When Sb_{As} in GaAs (neutral) is calculated with PBEsol, the distance from Sb to Ga (the 4 nearest Ga) is 2.59 Å and the stretching force constant between Sb and Ga (the 4 nearest Ga) is 6.5 eV/Å².
We ran PBEsol on GaSb and found that its distance from Sb to Ga (the 4 nearest Ga) is 2.65 Å.